| formula | space group | method | remark | result |
|---|---|---|---|---|
| TaMgTl$_3$K$_8$O$_3$F$_{12}$ | I4mm | r²SCAN | - | formation energy -2.8 eV/atom |
| GeSi7 | R-3m | HSE | - | volume 20 Å³/atom |
| Bi$_3$S$_4$ | R$\bar{3}$m | r2SCAN+rVV10 | - | volume 26 Å³/atom |
| CrV$_3$Ti$_2$B$_2$C$_4$ | Amm2 | r²SCAN | - | bulk modulus 271 GPa |
| AuTaTiN(0001) surface | P$\bar{3}$m1 | r²SCAN | on (0001), next to Au | barrier to splitting gaseous H2O in r2SCAN 1.32 eV; barrier to splitting adsorbed H2O in r2SCAN 1.60 eV; transition-state energy for splitting H2O in r2SCAN 1.32 eV |
| Cd$_3$Cu$_2$Ge$_2$S$_8$ | P$\bar{4}$ | r²SCAN | - | density 4.37 g/cm³; energy above competing phases 55 meV/atom; cohesive energy 3.33 eV/atom |
| CdHgAgTe$_3$(010) surface | C2/m | r²SCAN | - | surface energy 0.2 J/m2 |
| Ga$_2$Y$_{10}$TeS$_7$(301) surface | Pm | r²SCAN | on the second side of (301), with the saddle 0.18 eV below the gas | barrier to splitting gaseous NH3 in r2SCAN 0.00 eV |
| Sc$_4$C$_2$SbH$_2$ | P6$_3$/mmc | r²SCAN | - | volume 14 Å³/atom |
| RuSrLi$_2$Si | Cmcm | r²SCAN | - | elongation of the equilibrium shape 1; flatness of the equilibrium shape 2.68; share of the equilibrium shape on its main form of face 52 %; mean surface energy of the equilibrium shape 0.58 J/m²; formation energy of a 5 nm particle -0.212 eV per atom; sphericity of the equilibrium shape 0.80 |
| Hf$_5$GaLa$_3$Se$_3$S$_{10}$ | C2/m | r²SCAN | - | density 6.24 g/cm³; energy above competing phases 38 meV/atom; cohesive energy 5.68 eV/atom; states at Fermi level 0.27 per eV per atom |
| ZnCdHg$_2$S$_4$ | I$\bar{4}$2m | r²SCAN | - | volume 24 Å³/atom |
| Ta$_2$Sc$_7$RbB$_{16}$O$_2$ | P$\bar{6}$m2 | r2SCAN+rVV10 | - | computed band gap 0.0 eV |
| Sn$_2$HfGeO$_8$ | I$\bar{4}$2m | HSE | - | computed least direct gap 4.06 eV; computed band gap with spin-orbit coupling 3.93 eV |
| V$_4$Al$_6$Ca$_5$O$_{24}$ | I4$_1$22 | r²SCAN | - | density 3.55 g/cm³; energy above competing phases 23 meV/atom; cohesive energy 6.17 eV/atom |
| chalcopyrite ZnGeP2 | I-42d | the Wannier-Mott model (on r2SCAN's masses and permittivity) | by the Wannier-Mott model | computed binding energy of the exciton that the optical gap counts 0.02 eV |